Relaxed structures from a DFT study of a Ga vacancy near the interface of SiO2 on the polar faces of Al0.25Ga0.75N

They can include metastable forms and reference structures, such as a clean host or a free molecule. Learned potentials proposed many of the starting structures, and made any amorphous part.

A periodic cell (Al40Ga117H12N150O146Si66, charge -3), relaxed in HSE06:
531
Lattice="11.0371 11.4701 0 -11.9201 11.4701 0 0.8757 -0.6175 24.9292" pbc="T T T"
N 2.3 8.829 0.449
N 1.866 20.295 0.448
N -2.975 7.165 0.464
N -3.439 18.637 0.525
N -6.851 11.051 0.578
N 4.621 11.056 0.604
N -2.071 4.141 0.676
N 3.296 5.701 0.724
N 0.167 6.43 0.709
N -6.051 7.919 0.679
N 5.414 7.926 0.704
N -2.516 15.621 0.686
N 5.8 16.35 0.734
N -5.681 16.351 0.75
N 2.856 17.174 0.714
N -0.282 17.906 0.706
N 1.037 3.378 0.848
N -0.717 9.555 0.838
N -3.689 10.313 0.836
N 0.594 14.854 0.85
N -1.166 21.021 0.849
N -1.104 1.12 0.93
N 7.781 10.319 0.873
N -10.032 11.875 0.863
N 1.442 11.878 0.87
N -1.545 12.597 0.925
N -4.692 13.366 0.863
N 6.785 13.363 0.873
N -7.785 14.148 0.943
N 3.695 14.152 0.95
Ga -3.445 5.395 1.241
Ga -1.179 7.702 1.23
Ga -7.378 9.288 1.219
Ga 4.09 9.293 1.236
Ga -0.321 4.683 1.344
Ga 1.925 7.021 1.276
Ga -4.252 8.499 1.296
Ga 7.214 8.507 1.337
Al -10.423 10.053 1.281
Al 1.056 10.056 1.287
Ga -5.125 11.545 1.348
Ga -8.17 12.303 1.32
Ga 3.304 12.311 1.332
Ga -0.763 16.161 1.349
Ga -3.893 16.861 1.276
Ga 1.481 18.491 1.274
Ga -1.625 19.171 1.254
Ga -2.463 2.381 1.415
Ga 2.791 3.954 1.431
Al 5.02 6.16 1.388
Al -1.986 10.847 1.432
Ga 6.349 11.55 1.375
Ga -2.905 13.855 1.411
Ga 2.349 15.432 1.428
Al 4.581 17.631 1.372
Al 0.597 1.64 1.462
Al 9.492 10.843 1.454
Al 0.152 13.118 1.465
Ga -6.013 14.626 1.502
Ga 5.469 14.631 1.502
N -3.436 5.436 3.22
N -1.195 7.71 3.199
N -4.31 8.471 3.233
N -7.365 9.216 3.2
N 4.112 9.218 3.226
N 1.112 9.973 3.196
N 1.535 18.473 3.243
N -1.641 19.179 3.218
N 0.666 21.44 3.189
N 0.631 1.631 3.316
N -0.304 4.677 3.28
N 5.013 6.207 3.281
N 1.981 7.003 3.252
N 7.164 8.475 3.273
N -2.022 10.787 3.295
N 9.452 10.783 3.317
N 6.337 11.549 3.313
N -5.141 11.55 3.285
N -8.187 12.313 3.276
N 3.291 12.317 3.291
N 0.191 13.108 3.32
N -2.938 13.869 3.343
N 8.539 13.864 3.348
N -0.745 16.154 3.284
N -3.88 16.908 3.251
N 4.57 17.676 3.263
N 2.814 3.986 3.355
N -6.007 14.667 3.404
N 5.473 14.665 3.405
N 2.371 15.457 3.352
Ga 1.037 3.421 3.95
Ga -2.083 4.2 3.929
Al 3.269 5.735 3.914
Ga 0.171 6.468 3.875
Ga -2.958 7.208 3.881
Al -6.05 7.978 3.859
Al 5.429 7.976 3.88
Al 2.39 8.748 3.888
Ga -0.691 9.491 3.86
Ga -3.811 10.265 3.898
Ga 7.67 10.266 3.934
Ga -6.9 11.006 3.92
Ga 4.579 11.012 3.933
Ga -9.963 11.781 3.881
Ga 1.513 11.791 3.882
Ga -1.59 12.585 3.932
Ga 9.891 12.581 3.94
Ga -2.519 15.671 3.939
Al -5.594 16.432 3.934
Al 5.886 16.437 3.915
Al 2.824 17.211 3.908
Ga -0.268 17.943 3.893
Ga -3.397 18.681 3.914
Al 1.951 20.219 3.883
Ga -1.125 20.959 3.878
Ga -4.704 13.335 3.964
Ga 6.774 13.337 3.978
Ga -7.791 14.109 3.953
Ga 3.686 14.122 3.956
Ga 0.595 14.902 3.954
N 3.245 5.742 5.806
N 0.201 6.436 5.835
N -2.938 7.228 5.816
N -6.053 8.014 5.751
N 5.425 8.013 5.782
N 2.415 8.727 5.805
N -0.691 9.501 5.798
N -3.838 10.301 5.831
N -9.976 11.792 5.807
N 1.506 11.802 5.817
N -5.584 16.429 5.82
N 5.899 16.428 5.795
N 2.793 17.214 5.791
N -0.244 17.912 5.849
N 1.976 20.197 5.785
N -1.132 20.966 5.811
N 1.005 3.427 5.87
N -2.029 4.202 5.864
N 7.635 10.297 5.879
N -6.872 10.994 5.861
N 4.606 10.997 5.886
N -1.591 12.576 5.856
N 9.886 12.568 5.862
N -4.717 13.305 5.882
N 6.757 13.298 5.902
N -7.795 14.106 5.875
N 3.679 14.113 5.884
N 0.561 14.908 5.874
N -2.465 15.677 5.873
N -3.383 18.704 5.856
Al 1.941 6.967 6.42
Ga -1.167 7.727 6.448
Ga -2.044 10.772 6.441
Al 1.504 18.453 6.44
Ga 0.631 1.599 6.479
Ga 2.792 3.939 6.458
Al -0.285 4.679 6.451
Ga -3.395 5.458 6.52
Ga 5.023 6.231 6.511
Ga -4.288 8.498 6.469
Ga 7.189 8.493 6.509
Al -7.328 9.238 6.469
Al 4.155 9.241 6.456
Ga 1.067 10.024 6.45
Ga 9.452 10.763 6.467
Al -5.144 11.544 6.461
Al 6.336 11.545 6.491
Ga -8.216 12.29 6.491
Ga 3.265 12.306 6.485
Ga 0.184 13.089 6.474
Ga -2.934 13.859 6.464
Ga 8.551 13.854 6.463
Ga -6.015 14.636 6.503
Ga 5.465 14.655 6.496
Ga 2.345 15.431 6.471
Al -0.723 16.163 6.474
Ga -3.829 16.92 6.533
Ga 4.573 17.703 6.49
Ga -1.596 19.202 6.488
Ga 0.639 21.478 6.478
N -0.285 4.65 8.325
N 1.95 6.948 8.314
N -7.276 9.207 8.349
N -5.124 11.57 8.317
N -0.723 16.127 8.349
N 1.508 18.427 8.313
N 0.653 1.561 8.408
N 2.822 3.908 8.38
N -1.177 7.75 8.379
N -4.294 8.475 8.391
N 4.194 9.215 8.363
N 1.088 10.085 8.406
N 9.455 10.747 8.39
N -2.022 10.761 8.369
N 6.328 11.56 8.377
N -8.257 12.345 8.41
N 3.241 12.342 8.429
N 0.224 13.04 8.406
N 8.543 13.841 8.373
N -2.932 13.851 8.37
N -6.044 14.677 8.444
N 5.434 14.684 8.436
N 2.372 15.376 8.394
N 4.618 17.673 8.432
N -1.621 19.222 8.421
N 0.644 21.544 8.403
N -3.435 5.436 8.462
N 5.077 6.23 8.493
N 7.148 8.465 8.462
N -3.873 16.898 8.475
Ga 0.134 6.442 8.928
Ga 2.396 8.746 8.907
Al 3.683 14.143 8.94
Ga 1.046 3.367 9.034
Ga -2.058 4.156 9.015
Ga 3.294 5.662 9.033
Ga -0.689 9.515 9.033
Ga -3.834 10.272 8.976
Ga 7.677 10.266 9.005
Ga 4.572 11.029 9.026
Al 1.523 11.835 9.045
Ga -1.599 12.573 8.953
Ga 9.879 12.555 8.979
Ga -4.703 13.337 9.044
Ga 6.772 13.369 9.022
Al -7.798 14.117 8.95
Ga -2.487 15.623 9.039
Ga 2.839 17.168 9.04
Ga -0.273 17.931 8.977
Ga -2.957 7.24 9.113
Al -6.008 7.968 9.134
Ga -6.882 11.01 9.059
Al -9.959 11.799 9.059
Ga 0.6 14.852 9.059
Al -5.586 16.397 9.148
Ga -3.382 18.695 9.117
Ga 1.986 20.234 9.056
Ga -1.091 20.991 9.121
Al 5.441 7.989 9.157
Al 5.876 16.428 9.152
N 0.197 6.457 10.841
N 2.367 8.681 10.842
N -7.849 14.211 10.781
N 3.653 14.17 10.77
N -2.034 4.088 10.918
N -5.803 7.783 10.921
N -3.8 10.318 10.889
N 7.689 10.275 10.918
N -6.782 11.258 10.891
N -1.597 12.583 10.854
N 9.857 12.578 10.879
N -2.475 15.56 10.948
N -0.274 17.9 10.892
N 1.783 20.116 10.892
N 1 3.297 10.968
N 3.227 5.72 11.008
N -2.834 7.227 11.039
N -0.638 9.564 11.022
N 4.531 11.005 11.008
N -9.949 11.831 10.982
N 1.556 11.845 10.998
N 6.816 13.348 10.962
N -4.614 13.366 10.975
N 0.554 14.745 11.005
N 2.768 17.167 11.008
N -3.383 18.693 11.048
N 5.354 8.063 11.144
N 5.895 16.328 11.1
N -5.597 16.385 11.099
N -1.105 21.041 11.08
Al 1.9 6.939 11.16
Al 1.454 18.433 11.249
Ga -2.052 10.812 11.383
Ga -8.12 12.395 11.359
Al 0.57 1.515 11.546
Ga -0.27 4.651 11.502
Ga 1.167 10.039 11.522
Ga 9.449 10.806 11.511
Al -5.126 11.589 11.521
Ga 6.357 11.559 11.508
Ga 3.366 12.457 11.494
Al 8.579 13.828 11.542
Ga -0.713 16.126 11.546
Ga 2.76 3.87 11.647
Ga -3.32 5.411 11.632
Ga -4.256 8.519 11.642
Al 0.102 12.978 11.588
Al -2.886 13.819 11.563
Ga -6.086 14.502 11.561
Ga 5.39 14.529 11.565
Ga 2.325 15.364 11.639
Ga -1.095 7.718 11.722
Ga 7.239 8.525 11.688
Al 3.953 9.316 11.652
Ga -10.224 9.992 11.723
Ga -3.751 16.861 11.667
Ga -1.55 19.212 11.724
Ga 4.988 6.192 11.799
Ga 4.561 17.736 11.761
O 4.593 13.44 13.037
O 2.736 9.678 13.115
O -6.782 13.567 13.056
O 0.211 1.057 13.187
H 2.754 3.848 13.176
O -0.112 5.127 13.244
H -0.749 7.875 13.217
O -4.89 11.449 13.203
O -0.244 12.29 13.17
O -2.555 13.57 13.246
O 8.813 13.614 13.245
H 2.353 15.205 13.162
O 6.473 11.399 13.284
O -0.573 16.579 13.299
H -1.441 19.262 13.255
O -2.8 5.235 13.359
O -3.907 8.929 13.4
O -3.267 16.727 13.405
O 7.516 8.933 13.46
O -9.777 9.807 13.502
O 4.948 6.085 13.642
O 4.478 17.565 13.608
O 9.073 11.065 13.731
Si 9.829 12.584 13.939
Si -4.034 10.397 14.033
Si 7.504 10.433 14.024
O -2.452 11.027 13.998
Si -1.642 12.482 13.997
Si -1.416 5.23 14.161
Si -1.878 16.717 14.21
Si -6.722 13.786 14.648
Si 4.723 13.763 14.634
O 2.745 19.267 14.561
Si -8.808 9.337 14.674
Si 3.025 9.275 14.701
O 5.911 14.889 14.747
O 3.265 7.697 14.76
O -7.473 10.268 14.764
O 4.404 10.048 14.948
O -5.584 14.951 14.859
Si 3.614 17.943 14.903
Si 4.129 6.344 14.998
O -1.411 6.556 15.135
O -1.335 4.023 15.232
O -8.214 14.186 15.157
O 3.274 14.25 15.166
O 2.501 16.777 15.22
O -1.877 18.032 15.207
O 2.976 5.224 15.261
O -1.808 15.502 15.275
O -0.9 1.476 15.49
O -4.841 10.333 15.462
O -6.317 12.51 15.539
O -1.245 12.955 15.496
O 6.936 10.525 15.554
O 5.124 12.509 15.567
O 1.127 3.239 15.734
Si -6.345 10.905 15.726
O 0.692 14.767 15.671
Si 2.667 3.739 15.829
O -3.775 5.618 15.849
O 1.886 9.597 15.813
Si 5.389 10.947 15.849
Si 2.217 15.3 15.797
Si -0.446 2.956 16.013
Si -0.862 14.449 16.009
Si 6.624 15.583 16.029
O -4.203 17.072 15.974
O -9.577 9.422 16.107
Si -4.818 15.553 16.138
Si -2.569 6.681 16.23
O -6.521 6.663 16.304
Si -2.999 18.142 16.339
O 5.038 6.521 16.377
O -2.862 8.279 16.461
O 8.589 8.261 16.605
O -0.57 9.667 16.596
O 7.627 14.523 16.731
O -3.785 14.481 16.757
O -1.06 21.122 16.751
Si 0.947 9.414 17.131
O 5.416 15.805 17.088
Si -2.029 9.412 17.271
O -6.801 10.564 17.252
O -5.974 15.713 17.27
Si 0.444 20.825 17.318
O 2.973 3.788 17.399
Si 9.41 9.398 17.428
O 4.943 10.59 17.357
O 2.464 15.338 17.377
O -2.91 10.753 17.526
O -0.919 3.059 17.578
O -1.299 14.52 17.591
Si 5.073 17.301 17.603
Si 5.573 5.743 17.728
O -2.074 6.194 17.698
O 8.537 10.743 17.698
O -2.477 17.655 17.798
O 1.057 7.952 17.878
Si -2.478 2.992 18.06
Si -2.853 14.427 18.082
O 0.489 19.371 18.075
O 1.38 10.548 18.23
O -4.622 6.322 18.439
O -10.167 10.512 18.395
O 6.892 6.272 18.569
O 3.903 17.145 18.706
Si 3.093 4.607 18.756
O 4.354 5.629 18.777
O -1.627 8.945 18.777
Si -6.653 11.006 18.791
Si 2.662 16.104 18.754
Si -3.12 5.81 18.871
Si 4.907 11.019 18.906
Si -3.527 11.494 18.853
O -3.085 13.036 18.851
O 8.351 13.091 18.874
O -2.109 20.418 18.94
O -2.965 4.2 19.044
O 1.785 5.545 18.95
O -5.106 11.376 18.998
Si 7.979 11.537 19.013
Si -3.512 17.23 18.966
O -7.513 12.363 19.077
O 4.006 12.36 19.078
O -3.34 15.617 19.09
O 1.358 16.998 19.099
Si 1.339 7.072 19.235
O 6.413 11.408 19.267
Si 0.894 18.516 19.394
O 3.317 3.425 19.825
O -7.091 9.749 19.751
O 4.382 9.742 19.777
Si 1.185 11.101 19.753
O 2.955 14.893 19.777
Si -10.29 11.093 19.899
O 2.561 7.805 19.995
O 1.638 12.639 19.974
O 2.06 1.171 20.066
Si -1.59 9.86 20.118
Si -8.373 13.318 20.08
Si 3.124 13.318 20.056
O 2.13 19.29 20.085
O -2.635 6.529 20.232
O 0.042 6.911 20.215
O -2.916 10.76 20.169
O -0.359 10.901 20.157
Si 9.895 9.861 20.279
O 8.633 10.852 20.331
O -3.04 17.929 20.34
O 11.155 10.857 20.385
O -0.368 18.341 20.411
Si -8.218 9.123 20.741
Si 3.211 9.101 20.701
O 2.065 10.237 20.798
O -9.334 10.278 20.91
Si -1.35 7.144 20.999
Si -1.787 18.587 21.121
O -1.498 8.737 21.259
O -1.979 20.174 21.385
O 3.898 13.339 21.471
O -7.547 13.361 21.466
O -6.111 11.21 22.087
O 5.337 11.199 22.11
O 3.61 8.645 22.214
O -7.809 8.674 22.259
O -1.415 6.467 22.501
Si -6.667 12.622 22.576
Si 4.797 12.623 22.584
O -1.851 17.929 22.627
O 5.359 4.202 23.229
O -5.311 8.627 23.162
O 6.114 8.631 23.18
O 4.918 15.667 23.219
O 1.147 18.769 23.246
O -0.014 4.302 23.278
O 2.762 4.694 23.348
O 1.557 7.307 23.259
O -0.443 15.754 23.285
O 2.323 16.165 23.343
O -1.245 1.913 23.368
O -2.697 4.079 23.375
O 7.379 6.245 23.426
O -4.074 6.251 23.389
O -5.487 13.411 23.362
O -1.701 13.391 23.378
O 5.991 13.408 23.35
O -3.142 15.56 23.391
O 1.548 0.851 23.504
Ga -5.451 10.365 23.527
O 1.111 12.334 23.505
O 4.243 18.077 23.541
O 4.665 6.611 23.558
O -2.732 8.328 23.561
O 8.684 8.319 23.628
Si 2.706 8.37 23.553
O -1.134 10.345 23.62
O 10.322 10.33 23.643
Ga 6.012 10.37 23.552
O -3.706 10.898 23.567
O 7.757 10.895 23.596
Si 2.282 19.839 23.563
Ga 1.203 5.563 23.69
Si -2.519 6.743 23.657
O -9.465 9.844 23.696
O 2.03 9.86 23.679
O -7.796 12.117 23.706
O 3.68 12.139 23.73
Ga -4.903 15.182 23.734
Ga 6.577 15.178 23.721
Ga 0.76 17.035 23.686
Si -2.993 18.207 23.733
Si -1.263 3.454 23.793
Si -5.321 7.227 23.839
Si -1.708 14.932 23.802
Si 3.771 16.542 23.848
Ga -0.195 0.572 23.885
Si 4.209 5.07 23.858
Si 6.137 7.234 23.863
Ga -0.635 12.058 23.882
Si 8.854 9.846 24.04
Si -2.604 9.85 24.002
Si -9.195 11.399 24.037
Si 2.283 11.412 24.046
H 0.108 9.036 24.748
H 1.942 2.74 24.755
H -3.851 12.72 24.769
H 7.625 12.707 24.779
H 1.495 14.218 24.756
H -0.348 20.499 24.76
H -6.816 13.564 24.86
H 4.66 13.563 24.867
